Calculated properties

Formula, Space group, Theory, Result
monoclinic CaLaFeTiO6, Pc, r²SCAN+U, per-atom electron population of the occupied La(5d) states 1.2; normalized first moment of the occupied La 5d projected density of states about the VBM -2.85 eV; per-atom electron population of the occupied La(4f) states 0.2; normalized first moment of the occupied La 4f projected density of states about the VBM -1.83 eV; per-atom electron population of the occupied Fe(3d) states 5.6; normalized first moment of the occupied Fe 3d projected density of states about the VBM -5.52 eV
Fe2PdBr6Cl2, P-3, r²SCAN+U+rVV10, per-atom electron population of the occupied Fe(3d) states 5.9; normalized first moment of the occupied Fe 3d projected density of states about the VBM -5.80 eV; per-atom electron population of the occupied Pd(4d) states 8.7; normalized first moment of the occupied Pd 4d projected density of states about the VBM -2.48 eV; per-atom electron population of the occupied Br(4p) states 5.4; normalized first moment of the occupied Br 4p projected density of states about the VBM -2.31 eV
tetragonal La2YGa2, P4/mbm, DFT-r2SCAN, per-atom electron population of the occupied La(5d) states 2.2; La 5d-band center vs. EF (occupied states) -1.17 eV; per-atom electron population of the occupied La(4f) states 0.1; La 4f-band center vs. EF (occupied states) -0.67 eV; per-atom electron population of the occupied Y(4d) states 1.7; Y 4d-band center vs. EF (occupied states) -1.11 eV
orthorhombic LaTiSe3, Pnma, DFT-r2SCAN, per-atom electron population of the occupied La(5d) states 1.8; per-atom electron population of the occupied La(4f) states 0.2; normalized first moment of the occupied La 4f projected density of states about the VBM -2.26 eV; per-atom electron population of the occupied Ti(3d) states 2.7; normalized first moment of the occupied Ti 3d projected density of states about the VBM -2.25 eV; per-atom electron population of the occupied Se(4p) states 4.6